First-principles data

Formula & System & Method & Remark & Common logarithm of the forward reaction rate coefficient (per second, from the adsorbed state) at 250 °C \\
\hline
amorphous Si3N4 with 4.3 NH2 and 4.3 NH per nm² & reaction N-H* + Mo(PhEt)2 → N-Mo(PhEt)(PhEt·H)* (Mo(PhEt)2 = bis(ethylbenzene)molybdenum), 1.16 nm² cell, gas at 10 Pa & transition-state theory on ωB97M-V//r²SCAN+rVV10 & r2SCAN+rVV10 missed its lab check on sticking probabilities; a lower path may exist; crowded by its periodic images; its edge-sharing tetrahedra may be unusually reactive; one patch of a glass that a learned potential made; the slab has a lower form; with estimated vibrations & -11.1 \\
amorphous Al$_{2}$O$_{3}$ with 7.2 OH/nm² & reaction Hf(MeCp)2Me(OMe) → Hf(MeCp)2(OMe)* + Me* (Hf(MeCp)2Me(OMe) = methoxo(methyl)bis(methylcyclopentadienyl)hafnium), 2.22 nm² supercell, gas pressure 10 Pa & transition-state theory on ωB97M-V//r²SCAN+rVV10 & r2SCAN+rVV10 missed its lab check on sticking probabilities; includes a rearrangement of the surface; one patch of a glass that a learned potential made; the slab has a lower form; with estimated vibrations & 2.4 \\
Mo(110), with half a layer of O in threefold hollows (2×1) & reaction H2 → H* + H* (with one H going to the surface's O), 1.12 nm² cell, gas at 10 Pa & transition-state theory on rev-vdW-DF2//r²SCAN+rVV10 & r2SCAN+rVV10 missed its lab check on barriers; with estimated vibrations & 6.9 \\
amorphous HfO$_{2}$ with 6.7 OH/nm² & reaction RuCp2 → Ru(C5H5)* + C5H5* (RuCp2 = bis(cyclopentadienyl)ruthenium), 1.19 nm² supercell, gas pressure 10 Pa & transition-state theory on optB88-vdW//r²SCAN+rVV10 & r2SCAN+rVV10 missed its lab check on sticking probabilities; a higher saddle may lie on the way; a lower path may exist; crowded by its periodic images; one patch of a glass that a learned potential made; the saddle covers only part of the step; the saddle may be that of another motion; with estimated vibrations & -13.4 \\
amorphous SiO$_{2}$ with 4.1 OH/nm² & reaction O-[C5H13O2Si]* + Hf(MeCp)2Me(OMe) → O-Hf(MeCp)2(OMe)* + [C5H13O2Si]Me (Hf(MeCp)2Me(OMe) = methoxo(methyl)bis(methylcyclopentadienyl)hafnium) at a full inhibitor layer of trimethoxy(propyl)silane (bound by Si(nPr)(OMe)3 + H* → SiC5H13O2* + CH4O; 2.8 per nm²), less one molecule per cell,, 1.45 nm² supercell, gas pressure 10 Pa & transition-state theory on HSE06-D3(BJ)//r²SCAN+rVV10 & not checked against measurements; a spectator ligand has slipped on or left its metal; an unconfirmed saddle; one patch of a glass that a learned potential made; the slab has a lower form; with estimated vibrations & -12.9 \\
bare ruthenium(0001) & reaction [C2H3N3]* + Ru(tmm)(CO)3 → [C2H3N3]Ru(tmm)(CO)2* + CO (Ru(tmm)(CO)3 = tricarbonyl(trimethylenemethane)ruthenium) at a full inhibitor layer of 1,2,4-triazole (bound by triazole → C2H3N3*; 3.8 per nm²), less one molecule per cell,, 1.57 nm² supercell, gas pressure 10 Pa & transition-state theory on rev-vdW-DF2//r²SCAN+rVV10 & not checked against measurements; from a constrained structure, not a true saddle; the rate leaves out the wait in a deeper state, so may be far too fast; the top may be a constrained point on the way into the layer; with estimated vibrations & 9.5 \\
bare tungsten(110) & reaction Hf(NMe2)4 → Hf(NMe2)3* + NMe2* (Hf(NMe2)4 = tetrakis(dimethylamido)hafnium) at a full inhibitor layer of butylamine (bound by BuNH2 → C4H10N* + ½ H2; 6.1 per nm²), less one molecule per cell,, 1.48 nm² supercell, gas pressure 10 Pa & transition-state theory on optB88-vdW//r²SCAN+rVV10 & not checked against measurements; from a constrained structure, not a true saddle; with estimated vibrations & -56.9 \\
clean (100)-oriented TiN surface & reaction MoCp2H2 → C10H11Mo* + H* (by C-H scission, with the H going to the surface's N; MoCp2H2 = bis(cyclopentadienyl)dihydridomolybdenum), 1.16 nm² supercell, gas pressure 10 Pa & transition-state theory on rev-vdW-DF2//r²SCAN+rVV10 & this method missed its lab check on sticking probabilities; a higher saddle may lie on the way; crowded by its periodic images; the adsorbed molecule has a nearly broken bond; with estimated vibrations & 1.7 \\